{"formula": "Co2FeSi", "sg": "Fm-3m", "case": "neutral Co vacancy, 32-atom cell, from the pure elements", "xc": "MACE-MPA-0 (machine-learned potential)", "formation energy [eV]": 0.97}
{"formula": "W2MoS6", "case": "neutral S monovacancy (VS) (next to 3 W) in a sheet, 27-atom simulation cell, with respect to the elemental phases", "xc": "r²SCAN", "formation energy [eV]": 3.08}
{"formula": "TaMoS4", "sg": "P-6m2", "case": "neutral Mo antisite on the Ta site (MoTa), 24-atom simulation cell, with respect to the elemental phases", "xc": "PBE+D3(BJ)", "formation energy [eV]": 0.43}
{"formula": "Li5TaO5", "sg": "C2/m", "case": "neutral Ta self-interstitial (Ta_i), 33-atom simulation cell, with respect to the elemental phases", "xc": "r²SCAN", "remark": "doubtful: it includes the strain energy of another functional's geometry", "formation energy [eV]": 5.13}
{"formula": "ruthenium metal", "case": "neutral vacancy (VRu), 36-atom simulation cell, with respect to the elemental phases", "xc": "GGA-PBEsol", "remark": "doubtful", "formation energy [eV]": 3.06}
{"formula": "ordered Zr0.5Ti0.5Si2", "sg": "Amm2", "case": "neutral Si monovacancy (VSi) (site 4 of 4), 30-atom simulation cell, with respect to the elemental phases", "xc": "revPBE", "remark": "doubtful: it includes the strain energy of another functional's geometry", "formation energy [eV]": 1.30}
{"formula": "YGa4AlN6", "sg": "Cm", "case": "neutral Ga monovacancy (VGa) (site 2 of 2), 36-atom simulation cell, with respect to the elemental phases", "xc": "GGA-PBE", "formation energy [eV]": 7.07}
{"formula": "half-Heusler YPdSb", "case": "neutral Y monovacancy (VY), 24-atom simulation cell, with respect to the elemental phases", "xc": "DFT-LDA", "remark": "doubtful: it includes the strain energy of another functional's geometry", "formation energy [eV]": 5.13}